formula & symmetry & functional & net spin moment [μB per atom] \\
\hline
CuAuF₄ (copper gold fluoride) & P1̄, No. 2 & r2SCAN & 0.0 \\